{"compound": "rock-salt TaC", "space_group": "Fm-3m", "system": "Ru substituting for Ta, 1 in 16", "method": "DFT (r2SCAN)", "DOS near E_F (about ±0.4 eV) [states/eV per atom]": 0.327}
{"compound": "Ta2VO6", "space_group": "C2/m, No. 12", "method": "rSCAN", "total magnetic moment per atom [μB/atom]": 0.33}
{"compound": "In5AlAs3PSb2", "space_group": "Pm, No. 6", "method": "DFT (r2SCAN)", "ΔH_f [eV atom⁻¹]": -0.33}
{"compound": "Na4MgSiGeSe6", "space_group": "P1, No. 1", "method": "DFT (PBEsol)", "orientationally averaged effective hole mass (harmonic average) [m0]": 1.008, "ΔE_mix vs. C2 Na4MgSi2Se6 and C2 Na4MgGe2Se6 [meV atom⁻¹]": -1.496}
{"compound": "Ba4ZrTa2RuO12", "space_group": "R-3m", "method": "DFT (r2SCAN)", "volume per atom [Å3/atom]": 14.6}
{"compound": "ZrTi2Sn2Se10", "system": "neutral titanium vacancy in a sheet, supercell of 30 atoms", "method": "BEEF-vdW", "remark": "doubtful", "vacuum work function [eV]": 5.97}
{"compound": "Ge2BiGaTe5", "space_group": "R3m, No. 160", "system": "neutral bismuth interstitial, 36-atom supercell, referenced to the pure elements", "method": "PET-OMAD-S (machine-learned potential)", "remark": "doubtful: it includes the strain energy of another functional's geometry", "energy of formation [eV]": -0.25}
{"compound": "HfZr2MoC4", "space_group": "C2/m", "system": "(010) surface, 6.4 Å film", "method": "v2-sregTM", "vacuum work function [eV]": 3.68}
{"compound": "ZrNi4P2", "space_group": "P4_2/mnm, No. 136", "system": "(001)-oriented surface, slab thickness = 8.9 Å", "method": "DFT (LDA)", "DOS near E_F (about ±0.2 eV) [states/eV per atom]": 0.771}
{"compound": "4H-AgI", "space_group": "P6_3mc, No. 186", "system": "2D sheet, 2 ML", "method": "DFT (r2SCAN)", "conduction band minimum below the vacuum level [eV]": 3.66}
{"compound": "Ta5Cr", "space_group": "Cmmm", "system": "(010) surface, 13.6 Å film", "method": "WC", "vacuum work function [eV]": 4.43}
{"compound": "ordered CsKTe0.75Se0.25", "space_group": "I4mm, No. 107", "method": "evGW0@r²SCAN", "calculated electronic band gap [eV]": 3.29}
{"compound": "Ca4IrO6", "space_group": "R-3c, No. 167", "system": "cadmium replacing iridium, substitution level 1/4", "method": "r²SCAN+rVV10", "energy of substitution [eV]": 0.77}
{"compound": "BaLaFeO4", "space_group": "I4mm, No. 107", "system": "(100)-oriented surface, slab thickness = 9.4 Å", "method": "DFT (PBEsol)", "DOS near E_F (about ±0.2 eV) [states/eV per atom]": 0.308, "spin polarisation in the vicinity of the Fermi level [%]": -60.12, "maximum spin magnetic moment on a single atom [μ_B]": 3.486}
{"compound": "Ru2Co3", "space_group": "C2/m, No. 12", "method": "DFT (r2SCAN)", "unit-cell parameter a [Å]": 8.616, "b lattice parameter [Å]": 2.633, "unit cell dimension c [Å]": 6.332, "ρ_calc [g/cc]": 10.21, "avg. NN distance r_NN [Å]": 2.554, "lattice parameter β (conventional cell) [degrees]": 120.9}
{"compound": "HfNbPd", "space_group": "P4/nmm", "method": "DFT (r2SCAN)", "ΔH_f [eV atom⁻¹]": -0.45}